Computed values

r²SCAN run on Ba5 Sr2 Zn1 (Pbam, No. 55) finished: mass per unit volume = 3.48 g/cm3
r²SCAN run on TaO(PO4) (P4/n) finished: mass per unit volume = 5.83 g/cm3
r²SCAN run on In3Ga2 (C2/c) finished: mass per unit volume = 6.76 g/cm3
r²SCAN run on C1 Pu1 Ru3 (Pm-3m, No. 221) finished: mass per unit volume = 13 g/cm3
r²SCAN run on Ag1 Ca2 Ge1 (Fm-3m, No. 225) (remark: elastically unstable) finished: mass per unit volume = 4.52 g/cm3
r²SCAN run on Ag1 F5 Sn1 (C2/c, No. 15) finished: mass per unit volume = 4.62 g/cm3
r²SCAN run on Zr2Rh4Ga3 (C2/m) (remark: elastically unstable) finished: mass per unit volume = 9.52 g/cm3
r²SCAN run on Au1 In1 Pd2 (Fm-3m, No. 225) (remark: elastically unstable) finished: mass per unit volume = 13 g/cm3
r²SCAN+U run on CaCoCmO4 (I4mm, No. 107) finished: mass per unit volume = 8.28 g/cm3, total moment μ_tot = 0.00 μB per formula unit, formation energy with SOC = -2.648 eV atom⁻¹
r²SCAN run on C1 Cs1 O1 (I4/mmm, No. 139) (remark: elastically unstable) finished: mass per unit volume = 4.14 g/cm3
r²SCAN+U run on C1 Ce3 I5 (P-1, No. 2) finished: mass per unit volume = 5.14 g/cm3
r²SCAN run on Mg4AgIn3 (P4/mmm) finished: mass per unit volume = 5.28 g/cm3
r²SCAN run on La6 O12 Ta1 (R-3, No. 148) finished: mass per unit volume = 6.56 g/cm3
r²SCAN run on Ti5TaSn2 (P-4m2) finished: mass per unit volume = 7.50 g/cm3
r²SCAN run on SrAgF5 (C2/c) finished: mass per unit volume = 3.95 g/cm3
r²SCAN run on Cr1 Fe7 (Fm-3m, No. 225) finished: mass per unit volume = 7.56 g/cm3
r²SCAN run on Ir1 La2 Rh1 Sn4 (Amm2, No. 38) finished: mass per unit volume = 8.70 g/cm3
r²SCAN+rVV10 run on PdSn6Bi2 (P-62m) (remark: elastically unstable) finished: mass per unit volume = 8.43 g/cm3
r²SCAN run on La1 Ru4 Y1 (R3m, No. 160) finished: mass per unit volume = 9.52 g/cm3
r²SCAN run on Ni2 Sn2 Sr1 (P4/nmm, No. 129) finished: mass per unit volume = 7.09 g/cm3
r²SCAN run on Ag1 Ca2 Ge4 Zn3 (P-4m2, No. 115) finished: mass per unit volume = 5.75 g/cm3
r²SCAN run on La2MgGeO6 (R-3) finished: mass per unit volume = 6.66 g/cm3
r²SCAN+U run on Ca3Fe2O7 (Cmc21) finished: mass per unit volume = 4.16 g/cm3
r²SCAN run on La2 Pd6 Si1 (Immm, No. 71) (remark: elastically unstable) finished: mass per unit volume = 9.25 g/cm3